{"compound": "wurtzite AlN", "space_group": "P63mc", "system": "W on Al's site, charge 0, spin 3/2, about Cs symmetry, nucleus: Al with 4 N at 1.86 to 1.90 Å, 3.31 Å from the atom with the most spin, mean of 2 alike", "method": "hybrid DFT (HSE06)", "remark": "the ground state is unsure; the isotropic part lacks core polarization", "²⁷Al principal hyperfine constant A_ii (smallest in magnitude) [MHz]": 5.87, "²⁷Al principal hyperfine constant A_ii (middle in magnitude) [MHz]": 6.42, "aluminum-27 A-tensor principal value with the largest magnitude [MHz]": 7.59}
{"compound": "sapphire (aluminum(III) oxide)", "system": "Ge–O defect pair (Ge_Al–O_i), charge 0, spin 1/2, about C1 symmetry, nucleus: Al with 6 O at 1.82 to 2.13 Å, 1.85 Å from the atom with the most spin", "method": "hybrid DFT (HSE06)", "remark": "this charge is never the stable one; the isotropic part lacks core polarization", "²⁷Al principal hyperfine constant A_ii (smallest in magnitude) [MHz]": -12.4, "²⁷Al principal hyperfine constant A_ii (middle in magnitude) [MHz]": -14.6, "aluminum-27 A-tensor principal value with the largest magnitude [MHz]": -15.1}
{"compound": "hafnium zirconate", "space_group": "Pc, No. 7", "system": "Al–La defect pair (Al_Zr–La_Hf), polar orthorhombic phase, Hf and Zr in alternate (001) planes, charge -1, spin 1/2, about C1 symmetry, nucleus: Al with 5 O at 1.84 to 1.99 Å, part of the defect, 1.88 Å from the atom with the most spin", "method": "hybrid DFT (HSE06)", "remark": "this charge is never the stable one; the isotropic part lacks core polarization", "²⁷Al principal hyperfine constant A_ii (smallest in magnitude) [MHz]": -8.35, "²⁷Al principal hyperfine constant A_ii (middle in magnitude) [MHz]": -11.0, "aluminum-27 A-tensor principal value with the largest magnitude [MHz]": -11.5}